Simulation summary

PBEsol run on MgYGe (I4/mmm), Sn substituting for Ge, 1 in 10 finished: density of states N(E) averaged over approximately E_F ± 0.4 eV = 0.361 states/eV per atom
r2SCAN run on Ru7Ir3 (P-6m2, hexagonal), Fe_Ru (site 4 of 4), doped with 4.76% iron finished: density of states N(E) averaged over approximately E_F ± 0.4 eV = 0.861 states/eV per atom, spin polarisation of the electronic states near the Fermi level = 0.59 %, largest atomic spin magnetic moment = 2.970 μ_B
r2SCAN run on Sc2BiTe (R-3m, rhombohedral) finished: density of states N(E) averaged over approximately E_F ± 0.4 eV = 0.589 states/eV per atom
optPBE-vdW run on Pd14InSb (P4/mmm, tetragonal), In_Pd^0 (site 4 of 5), 32-atom supercell finished: density of states N(E) averaged over approximately E_F ± 0.4 eV = 0.957 states/eV per atom
r2SCAN run on YPdAl5 (P4/mmm, tetragonal), In_Pd, substituted fraction x = 1/4 finished: density of states N(E) averaged over approximately E_F ± 0.4 eV = 0.314 states/eV per atom
PBEsol run on BaGa (I4/mmm), neutral Ba vacancy (12-fold site), 64-atom cell finished: density of states N(E) averaged over approximately E_F ± 0.4 eV = 0.730 states/eV per atom
PBEsol run on CrMnRh6 (P-6m2, hexagonal), V_Rh^0 (site 2 of 2), 24-atom supercell (remark: doubtful) finished: density of states N(E) averaged over approximately E_F ± 0.4 eV = 1.138 states/eV per atom, spin polarisation of the electronic states near the Fermi level = 9.33 %, cell spin magnetic moment = 4.605 μ_B, largest atomic spin magnetic moment = 2.803 μ_B
PBEsol run on Hf2Zr3Sb3 (P63/mcm, hexagonal), Nb_Hf, substituted fraction x = 1/8 finished: density of states N(E) averaged over approximately E_F ± 0.4 eV = 0.843 states/eV per atom
PBEsol run on SrMg2Rh2 (P4/mbm, tetragonal) finished: density of states N(E) averaged over approximately E_F ± 0.4 eV = 0.508 states/eV per atom
PBEsol run on FeCo3Ga4 (P4/mmm), Al substituting for Ga (next to 4 Co and 4 Fe), 12.5% Al finished: density of states N(E) averaged over approximately E_F ± 0.4 eV = 0.679 states/eV per atom, spin polarisation of the electronic states near the Fermi level = -8.19 %, cell spin magnetic moment = 0.298 μ_B, largest atomic spin magnetic moment = 0.199 μ_B
r2SCAN run on TiV (P4/nmm, tetragonal), Zr_Ti, substituted fraction x = 1/16 finished: density of states N(E) averaged over approximately E_F ± 0.4 eV = 1.463 states/eV per atom
r2SCAN run on TiNbFe4 (P-3m1, trigonal) (remark: doubtful) finished: density of states N(E) averaged over approximately E_F ± 0.4 eV = 0.896 states/eV per atom, spin polarisation of the electronic states near the Fermi level = -1.51 %, largest atomic spin magnetic moment = 2.330 μ_B
PBEsol run on TiMo7N8 (P-6m2, hexagonal), Sb_Mo (site 3 of 4), doped with 14.3% antimony finished: density of states N(E) averaged over approximately E_F ± 0.4 eV = 0.347 states/eV per atom
r2SCAN run on YLu3Sc4In4O2 (Amm2, orthorhombic) finished: density of states N(E) averaged over approximately E_F ± 0.4 eV = 0.433 states/eV per atom, Y2Sc2In2O–Lu2Sc2In2O mixing energy (I4/mmm endmembers as reference) = 1.146 meV/atom
r2SCAN+SOC run on TiNbW2Al12 (Pmmm, orthorhombic) finished: density of states N(E) averaged over approximately E_F ± 0.4 eV = 0.328 states/eV per atom
HSEsol run on SrMgPdSi2 (I-4m2, tetragonal), Pt_Pd, substituted fraction x = 1/5 finished: density of states N(E) averaged over approximately E_F ± 0.4 eV = 0.275 states/eV per atom